Simulation summary

- In3GaSe3S (space group P3m1), +1.5% (0001) biaxial strain: PBE+D3(BJ) energy difference ΔE with respect to the unstrained lattice 3.148 meV atom⁻¹, direction-averaged in-plane stress σip (positive for tension) 1.216 GPa
- Ni3Sn4 (space group C2/m), uniaxial ε_[010] = +1%, ε⊥ = 0: PET-MAD-S 1.6 (machine-learned potential) energy difference ΔE with respect to the unstrained lattice 0.842 meV atom⁻¹, stress along the uniaxial loading direction (positive for tension) 1.496 GPa
- Al4TeSe2S (space group P3m1), +1.5% (0001) biaxial strain: DFT (LDA) energy difference ΔE with respect to the unstrained lattice 3.907 meV atom⁻¹, direction-averaged in-plane stress σip (positive for tension) 1.636 GPa
- In2SeS (space group P-6m2), under biaxial strain of +2% in the (0001) plane, other dimensions fixed: vdW-DF-C09 energy difference ΔE with respect to the unstrained lattice 6.235 meV atom⁻¹, direction-averaged in-plane stress σip (positive for tension) 1.741 GPa
- YSc2AlN4 (space group C2/m), +1% biaxial strain in the (100) plane: DFT-PBE energy difference ΔE with respect to the unstrained lattice 2.841 meV atom⁻¹, direction-averaged in-plane stress σip (positive for tension) 3.983 GPa
- NiCu5 (space group C2/m), +2% (001) biaxial strain: EAM (force field) energy difference ΔE with respect to the unstrained lattice 7.777 meV atom⁻¹, direction-averaged in-plane stress σip (positive for tension) 5.160 GPa
- WMoS2Te2 (space group P3m1), -3% (0001) biaxial strain: PET-OMAD-S+D3(BJ) (machine-learned potential) energy difference ΔE with respect to the unstrained lattice 25.85 meV atom⁻¹, direction-averaged in-plane stress σip (positive for tension) -7.541 GPa
- m-zirconia, ε_[100] = -1.2%, uniaxial: rigid-ion Morse (force field) energy difference ΔE with respect to the unstrained lattice 1.381 meV atom⁻¹, stress along the uniaxial loading direction (positive for tension) -3.115 GPa
- In3ScO6 (space group R3), -2.25% (0001) biaxial strain: MACE-MPA-0+D3(BJ) (machine-learned potential) energy difference ΔE with respect to the unstrained lattice 12.37 meV atom⁻¹, direction-averaged in-plane stress σip (positive for tension) -6.971 GPa
- MgZn3O4 (space group P3m1), +1% biaxial strain in the (0001) plane: DFT-r2SCAN energy difference ΔE with respect to the unstrained lattice 1.646 meV atom⁻¹, direction-averaged in-plane stress σip (positive for tension) 2.193 GPa
- AgCuHgI4 (space group P222), +1% (001) biaxial strain: GFN1-xTB (tight binding) energy difference ΔE with respect to the unstrained lattice 0.671 meV atom⁻¹, direction-averaged in-plane stress σip (positive for tension) 0.294 GPa
- AgCuF4 (space group P21/c), +3.6% shear strain between [001] and [010]: PET-OMat-S+D3(BJ) (machine-learned potential) energy difference ΔE with respect to the unstrained lattice 0.347 meV atom⁻¹, shearing stress (τ) 0.242 GPa
- anatase titanium dioxide (space group I41/amd), [110], [001] shear strain component = +3%: GFN1-xTB (tight binding) energy difference ΔE with respect to the unstrained lattice 1.105 meV atom⁻¹, shearing stress (τ) 1.240 GPa
- spinel zinc indate (space group Fd-3m), +0.5% (001) biaxial strain: DFT-PBE energy difference ΔE with respect to the unstrained lattice 0.318 meV atom⁻¹, direction-averaged in-plane stress σip (positive for tension) 0.919 GPa
- CaMnSe3 (space group I4/m), under biaxial strain of +1.5% in the (110) plane, other dimensions fixed: SevenNet-l3i5 (machine-learned potential) (remark: not the ground state; doubtful: it relaxed to a cell whose proportions differ from the given one's by over 8%) energy difference ΔE with respect to the unstrained lattice 4.410 meV atom⁻¹, direction-averaged in-plane stress σip (positive for tension) 1.984 GPa
- Si5C4Ge (space group Cm), [100], [010] shear strain component = +2.25%: GFN1-xTB (tight binding) energy difference ΔE with respect to the unstrained lattice 1.541 meV atom⁻¹, shearing stress (τ) 1.645 GPa